First-principles data

Task: estimate the r2SCAN on HSE06 geometries result for the Ge-Si pair (Ge_Zr–Si_Zr) in baddeleyite (zirconium oxide) (charge +1, spin 1/2, about C1 symmetry, nucleus: Zr with 7 O at 2.04 to 2.29 Å, 2.19 Å from the atom with the most spin).
Answer: quadrupole coupling eQVzz/h of ⁹¹Zr -29.7 MHz and net spin on the atom (in its Voronoi cell) -0.003 electrons

Q: What does r2SCAN+rVV10 give for tetragonal-phase (P4mm) PbTiO3(001) with RuO2-terminated SrRuO3(001) top and bottom contacts shorted together (17 cation planes thick, PbO-terminated, cubic perovskite SrRuO3 electrodes strained to the film, abrupt single-domain model, with La replacing all outermost cations at the top interface, P pointing away from the top interface) (remark: not checked against measurements; sensitive to spin; carriers spilled into the film in r2SCAN+rVV10, so barriers and fields reflect a pinned band edge, not the interface)?
A: The electric displacement field in the film's middle is 78.1 μC/cm².

Q: What does RPBE//rev-vdW-DF2 give for hydrogen transfer to the surface (SiH2I2* → SiHI2* + H*) on Si-terminated Mo3Si(110) with an initial Si adatom density of 8.9 nm⁻² (periodic surface cell of 1.35 square nanometres) (remark: DFT didn't follow the whole path; it binds differently on the clean surface)?
A: The energy of the transition state less that on the clean surface, both relative to the gas is 1.55 eV.

Q: What does HSE06 ΔSCF on r2SCAN geometries give for an O atom (neighbours Ga at 1.81 Å (which has 5 O), Zn at 1.93 Å (4 O), In at 2.15 Å (5 O); 2.72 Å from the defect) at an O vacancy holding two H (charge 0; as two H on metals; the missing O was bonded to 2 In, 1 Ga and 1 Zn; nearest metals Zn at 2.1 Å, In at 2.2 Å, Ga at 2.3 Å, In at 2.4 Å and In at 3.3 Å) in amorphous In-Ga-Zn oxide (In:Ga:Zn = 1:2:1) (remark: not checked against measurements; a learned potential made the glass)?
A: The core-level O 1s binding-energy shift (relative to its element's mean in the defect-free film) is -0.61 eV.

Q: What does PBE0-D3(BJ)//ωB97X-D3(BJ) give for the gas-phase dissociative electron attachment e⁻ + SeCl(NHtBu) → Se(NHtBu)⁻ + Cl (remark: not checked against measurements)?
A: The thermochemical threshold energy at 0 K is 1.30 eV.

Q: What does r2SCAN meta-GGA give for an O atom (bonded to 1 In and 2 Ga; 3.98 Å from the defect) at an O vacancy holding one H (charge +1; as H on metal; the missing O was bonded to 1 In, 1 Ga and 1 Zn; nearest metals Ga at 1.9 Å, In at 2.1 Å, Zn at 2.2 Å, Ga at 3.5 Å and Zn at 3.6 Å) in amorphous mixed oxide of indium, gallium and zinc in the atomic proportions 1:4:1 (remark: not checked against measurements; a learned potential made the glass; without the cell's charged background, about 0.2 eV higher per unit of positive charge; with the core hole its sign may differ)?
A: The initial-state O 1s binding-energy shift (relative to its element's mean in the defect-free film) is -0.07 eV and the initial-state O 1s binding-energy shift (relative to the same atom without the defect) is 0.07 eV.

Q: What does r2SCAN+rVV10 give for rock-salt AlN co-doped with 8.33 at.% Be and 8.33 at.% Zr (cation basis) (zero pressure, one Al40Be4Zr4N48 SQS)?
A: The effective coordination number of Al is 5.9, the mean bond length of Al is 2.029 Å, the effective coordination number of Zr is 5.8, the mean bond length of Zr is 2.139 Å, the effective coordination number of Be is 3.2 and the mean bond length of Be is 1.780 Å.

Q: What does DD-RSH-CAM give for Cd on Zr's site in HfZrO4 in P-1 (an ordered alloy)?
A: The distance from the Cd atom to its nearest neighbour, O (charge +1) is 2.14 Å, the displacement of the Cd atom from the lattice site (charge +1) is 0.30 Å, the distance from the Cd atom to its nearest neighbour, O (charge 0) is 2.16 Å, the displacement of the Cd atom from the lattice site (charge 0) is 0.24 Å, the distance from the Cd atom to its nearest neighbour, O (charge -2) is 2.17 Å and the displacement of the Cd atom from the lattice site (charge -2) is 0.07 Å.

Task: estimate the ωB97M-V//r2SCAN+rVV10 result for the reaction Sc(SCH3)* + 2 F* → Sc vacancy + ScF2(SCH3)(g) at a top Sc atom (originally bonded to 5 F) on ScF3(100) at its fivefold site (1.62 nm² cell) (remark: not checked against measurements; includes a rearrangement of the surface; the vacancy's form may be peculiar to r2SCAN+rVV10).
Answer: desorption energy of the etch product 5.87 eV

Task: estimate the HSE06 hybrid DFT result for Be on B's site in h-BN in P63/mmc (at the measured lattice, charge 0, spin 1/2, about C2v symmetry, nucleus: Be with 3 N at 1.54 to 1.58 Å, part of the defect, 1.58 Å from the atom with the most spin).
Answer: isotropic ⁹Be hyperfine coupling a 3.96 MHz, axial ⁹Be hyperfine coupling b (A∥ = a + 2b) -0.87 MHz, quadrupole coupling eQVzz/h of ⁹Be 2.41 MHz, field-gradient asymmetry η 0.26, net spin on the atom (in its Voronoi cell) -0.009 electrons and net s spin on the atom (in its PAW sphere) -0.003 electrons

Task: estimate the HISS result for a vacancy of Y in cubic Y2O3 in Ia-3 (on the Y site with 6 O neighbours at a mean 2.28 Å, net spin 1 μB at charge -2 and 0 μB at charge -3) (remark: one charge is never the lowest (negative U); such values missed their lab check).
Answer: vertical emission energy if radiative (electron capture at charge -2) 2.73 eV and vertical photoionization energy (electron release from charge -3) 5.61 eV

Task: estimate the RPBE on rescaled r2SCAN geometries result for a suspended (111)-oriented film, 0.71 nm in thickness, of Ag (elemental silver) in Fm-3m (3 atomic layers thick, top surface covered by an ordered fluorine overlayer at 6.9 atoms nm⁻²) (remark: not checked against measurements).
Answer: adsorption energy per F atom (against ½ F2, negative if bound, without zero-point energy) -2.21 eV